| compound | symmetry | system | method | total boron spin population [electrons] | total beryllium spin population [electrons] | total nitrogen spin population [electrons] | total silicon spin population [electrons] |
|---|---|---|---|---|---|---|---|
| h-BN | P63/mmc | Be on B's site next to Si on B's site, at the measured lattice, charge +1, spin 1/2, about C1 symmetry | DD-PBE0 on HSE06 geometries | -0.06 | 0.00 | 1.06 | 0.00 |